Simulation summary

Mo6C2AsP in Amm2, No. 38
functional: r²SCAN+D3(BJ)-ATM
density of states within about 0.4 eV of the Fermi energy: 0.668 states/eV per atom

InNaK2Br4 in P2/m, No. 10, neutral Va_Na defect, 32-atom simulation cell, with respect to the elemental phases
functional: HSE06
remark: doubtful: it includes the strain energy of another functional's geometry
formation energy: 3.35 eV

NiMn3 (10-10) in P63/mmc, No. 194, film thickness 4.3 Å
functional: vdW-DF2
density of states within about 0.2 eV of the Fermi energy: 1.240 states/eV per atom

InScO3 in R3, No. 146, Sn_In defect (site 1 of 2), substituted fraction x = 1/8
functional: PET-OMat-S (machine-learned potential)
substitution energy E_sub: 0.23 eV

RuPt4Pd3 in I4/mmm, neutral Pd vacancy (next to 8 Pt and 4 Ru), 32-atom cell
functional: r²SCAN+SOC
density of states within about 0.4 eV of the Fermi energy: 1.263 states/eV per atom

Y3O in P6322, No. 182, neutral O_i defect, 24-atom host supercell
functional: HSE06
density of states within about 0.4 eV of the Fermi energy: 0.849 states/eV per atom

Bi2AgNi in P-3m1, No. 164
functional: PBEsol
wavenumber of the lowest-lying optical phonon at the Brillouin zone centre (negative if imaginary): 79.51 cm⁻¹

Ru5Co in P-3m1, Ni substituting for Co, 16.7% Ni
functional: r²SCAN-L
remark: doubtful
M_tot per cell: 6.475 Bohr magnetons

Sr2FeNbO6 in Fm-3m
functional: r2SCAN
density of states within about 0.4 eV of the Fermi energy: 0.015 states/eV per atom
largest single-site spin moment (m_max): 4.130 Bohr magnetons

TaRuCo2 in I4/mmm
functional: MACE-MPA-0 (machine-learned potential)
elastic constant C44: 125.1 GPa
Poisson's ratio νH in the Hill approximation: 0.318
aggregate compressional wave velocity VP: 5.343 km/s
S-wave velocity of the polycrystalline material: 2.762 km/s
ΘD (elastic): 390.3 K

Cu3Co (010) in C2/m, No. 12, film thickness 6.1 Å
functional: PBEsol
calculated Eg: 0.00 eV

InSrN (100) in P4/nmm, No. 129, film thickness 3.8 Å
functional: r2SCAN
surface energy: 0.69 J/m²

In6TeS2Se3 in P3m1, No. 156, P_S defect (site 1 of 2), dopant: P, 12.5%
functional: r²SCAN+D3(BJ)
lattice parameter along the a axis: 4.042 Å
lattice parameter c: 24.96 Å
mean dopant-site bond length (CN = 3): 2.524 Å
relative change in mean atomic volume: 0.109 %

ordered Sn0.0625Si0.4375Ge0.5 in Pmm2, No. 25, neutral Va_Si defect (site 1 of 5), 32-atom host supercell
functional: mBJ
calculated gap between the highest occupied and lowest unoccupied levels: 0.000 eV

In7NP6 in Imm2, No. 44
functional: mBEEF
calculated largest gap near EF: 0.206 eV
calculated gap between the highest occupied and lowest unoccupied levels: 0.206 eV

Al5Ga2N7 in C2/m, No. 12, O_N defect (next to 5 Al and 1 Ga), dopant: O, 3.57%
functional: r2SCAN
lattice parameter along the a axis: 9.185 Å
b: 4.095 Å
lattice parameter c: 6.515 Å
mean dopant-site bond length (CN = 6): 2.119 Å
relative change in mean atomic volume: 1.079 %